Computed values

- α-cristobalite SiO2(101) surface with 4.9 Si-CH3 groups per nm², etch step (*O)3Si(CH3) + HF(g) + NH3(g) → (*O)2SiF(CH3) + *OH + NH3(g) (HF breaking the Si-O back bond, with NH3 as the proton's relay), 1.63 nm² cell: transition-state theory on r2SCAN+rVV10 (remark: this method missed its lab check on barriers; the saddle may be that of another motion) log10 of the rate constant in s⁻¹ for reaction from the adsorbed state at 25 °C -8.4, log10 of the rate constant in s⁻¹ for reaction from the adsorbed state at 250 °C -0.2, log10 of the rate constant in s⁻¹ for reaction from the adsorbed state at 600 °C 4.2